DFT results

PET-OMat-S (machine-learned potential) run on TaPd2Ni (#123) finished: volume = 14.6 Å³/atom
HSE12s run on BaPtGa3 (#107) finished: density of states within about 0.2 eV of the Fermi level = 0.415 states/eV per atom